DFT results

| crystal | symmetry | case | functional | theoretical VBM–CBM gap [eV] |
|---|---|---|---|---|
| LuSc₃C₃ | Cc | - | DD-r2SCANH+SOC | 0.94 |
| Sc₅Co₄Ga(101) surface | P4/mmm | 9.2-Å-thick slab | rev-vdW-DF2 | 0.00 |
| VPd₂Ag(110) surface | P4/mmm | 7.8-Å-thick slab | PBEsol | 0.00 |
| LaRuSn | - | (001) slab, ~10 Å thick, indexed on the ordered crystal's axes, outermost La replaced by Lu | SG4 | 0.00 |
| Y6CSe3S2 | C2/m | (010) surface, 17.4 Å film | LDA | 0.00 |
| Hf₅Fe₄Zn(110) surface | P4/mmm | 6.6-Å-thick slab | PBEsol | 0.00 |
| CrB | - | (100) slab, thickness ≈ 9 Å, Mo substituted for the outermost Cr | r2SCAN | 0.00 |
| PbB2Se4 | I422 | (100) surface, 7.4 Å film | HSE06 | 2.35 |
| Al₅P₃Sb₂ | Imm2 | - | HSE06 | 0.91 |
| Au3Ag2In4 | P3m1 | - | r2SCAN | 0.00 |
| KLiCu2Cl4 | I222 | (001) surface, 12.0 Å film | HSE06 | 3.90 |
| HgZn3S4 | P3m1 | (11-20) surface, 5.8 Å film | HSE06 | 3.09 |